Computed values

formula	space group	system	method	remark	result
Al(CH3)3 on Rh(111) with 1.3 hfac nm⁻² preadsorbed	-	1.57 nm² cell, hfac: hexafluoroacetylacetonate	RPBE//rev-vdW-DF2	the same calculation in rev-vdW-DF2 missed its lab check on clean surfaces; an adsorbed state may be short-lived	ΔE_ads (negative for stable adsorption) -0.79 eV
gaseous Sn(Me-amd)2	-	name: bis(N,N'-dimethylacetamidinato)tin	r2SCAN-D4//ωB97X-D3(BJ)	not checked against measurements; the ion is at best metastable; a dipole-bound anion wouldn't show in this basis	electron affinity (adiabatic, anion rearranged) -0.01 eV
zinc blende ZnS	No. 216	complex of an Al dopant on a Zn site and a missing Zn atom, charge -1, Cs symmetry, local vibrational mode: the 2nd highest of 5 found about its light atoms	RPBE at r2SCAN's lattice	the defect has a further local mode, which wasn't calculated	harmonic wavenumber for a supercell of 64 lattice sites with single-k-point sampling 416 cm^-1
gas-phase dissociation Pt(OH)(dmap) → Pt(OH) + dmap	-	dmap: 1-dimethylamino-2-propoxo	PBE0-D3(BJ)//ωB97X-D3(BJ)	not checked against measurements	bond strength (BDE, 0 K) 3.95 eV
Pt(111) (clean surface)	-	N atom (in C2H6N; bonded to 2 C, and to 2 Pt of the surface) of the adsorbed product of the step Ti(NMe2)4 → Ti(NMe2)3* + NMe2*, coverage 0.94 per nm²	r2SCAN on r2SCAN+rVV10 geometries	the program warned about the relaxation's electronic state; the product may have lower forms	ground-state partial charge on N from Bader analysis -0.97 e; N Bader charge (core-hole state, incl. hole charge) -1.07 e; change in adsorbate Bader electron population from the ground state to the core-hole state (overestimates electron transfer) 0.82
4H-silicon carbide	No. 186	complex of a Mg dopant on a Si site and a F interstitial defect, 4H polytype, charge +1, C1 but nearly Cs symmetry, local vibrational mode: the highest of 5, mostly of atoms other than the defect's F and Mg, in a phonon gap	DFT (r2SCAN)	its lab check passed, but had no case like this; the ground state's spin is unsure	harmonic vibrational frequency 699 cm^-1; harmonic wavenumber for ¹²C → ¹³C isotopic substitution at a site 2.23 Å from the Mg atom of the defect 680 cm^-1
elementary step CH3OH* → CH2OH* + H* on the Al/Cu-terminated η2-CuAl(001) surface, with cell axes ordered b < c < a	-	-	r2SCAN+rVV10//rev-vdW-DF2	the same calculation in rev-vdW-DF2 missed its lab check	intrinsic activation energy of the surface step, from the adsorbed reactant 1.60 eV; transition-state energy referenced to the vapour-phase reactant 0.51 eV
amorphous multicomponent oxide with In, Ga and Zn cations in a mole ratio of 1:3:6	-	O atom (bonded to 1 In and 3 Zn; 2.78 Å from the defect) at an O vacancy holding one H (charge +1; as H on metal; the missing O was bonded to 1 Ga and 3 Zn; nearest metals Ga at 1.8 Å, Zn at 2.0 Å, Zn at 2.3 Å, Zn at 2.8 Å and Ga at 3.4 Å)	DFT (r2SCAN)	not checked against measurements; a learned potential made the glass; without the cell's charged background, about 0.2 eV higher per unit of positive charge; with the core hole its sign may differ	O 1s binding energy shift in the initial-state approximation, relative to the O mean in the pristine film 0.35 eV; O 1s binding energy shift without final-state effects, relative to the same atom in the absence of the defect 0.04 eV